Calculated properties

According to rev-vdW-DF2//r²SCAN+rVV10, RuO4 adsorbed on a full inhibitor layer of hexanethiol (bound by HexSH → C6H13S* + ½ H2; 5.7 per nm²) on bare Ru(0001) (1.57 nm² cell) (remark: not checked against measurements; the adsorbed precursor is ionized, so this holds only at about one per cell) has a molecular adsorption energy (negative if bound) of -0.94 eV.
According to optB88-vdW//r²SCAN+rVV10, bis(ethylcyclopentadienyl)ruthenium adsorbed on a full inhibitor layer of butylamine (bound by BuNH2 → C4H11N*; 1.7 per nm²) on non-crystalline Si3N4 with 4.3 surface NH2 and 4.3 surface NH per square nanometer (1.16 nm² cell) (remark: not checked against measurements; one patch of a glass that a learned potential made; the reference layer relaxed to a lower form; the slab has a lower form) has a molecular adsorption energy (negative if bound) of -1.37 eV.
At the optB88-vdW//r²SCAN+rVV10 level, methoxo(methyl)bis(methylcyclopentadienyl)hafnium adsorbed on a full inhibitor layer of acetic acid (bound by AcOH + OH* → C2H3O2* + H2O; 3.4 per nm²), less one molecule per cell, on non-crystalline SiO2 with 4.1 surface OH groups per square nanometer (1.45 nm² cell) (remark: not checked against measurements; one patch of a glass that a learned potential made; the slab has a lower form) shows a molecular adsorption energy (negative if bound) of -1.34 eV.
According to rev-vdW-DF2//r²SCAN+rVV10, MoCl5 adsorbed on a full inhibitor layer of trichloro(propyl)silane (bound by Si(nPr)Cl3 → SiC3H7* + 3 Cl*; 1.3 per nm²), less one molecule per cell, on clean (110) surface of tungsten (1.48 nm² cell) (remark: not checked against measurements; the inhibitors move aside, over an unknown barrier) has a molecular adsorption energy (negative if bound) of -6.16 eV.
At the rev-vdW-DF2//r²SCAN+rVV10 level, bis(tert-butylimido)bis(dimethylamido)molybdenum adsorbed on a full inhibitor layer of bis(dimethylamino)dimethylsilane (bound by SiMe2(NMe2)2 → SiC4H12N* + C2H6N*; 1.1 per nm²) on clean (100) surface of TiN (1.78 nm² cell) (remark: not checked against measurements) shows a molecular adsorption energy (negative if bound) of -0.71 eV.
At the r²SCAN+rVV10 level, AsH3 adsorbed on amorphous HfO2 with 6.7 OH per nm² (1.19 nm² cell) (remark: not checked against measurements; one patch of a glass that a learned potential made) shows a molecular adsorption energy (negative if bound) of -0.53 eV.
At the rev-vdW-DF2//r²SCAN+rVV10 level, Mo(CO)6 adsorbed on a full inhibitor layer of ethanethiol (bound by EtSH + OH* → C2H5S* + H2O; 4.5 per nm²), less one molecule per cell, on non-crystalline Al2O3 with 7.2 surface OH groups per square nanometer (1.11 nm² cell) (remark: not checked against measurements; one patch of a glass that a learned potential made; the slab has a lower form) shows a molecular adsorption energy (negative if bound) of -0.57 eV.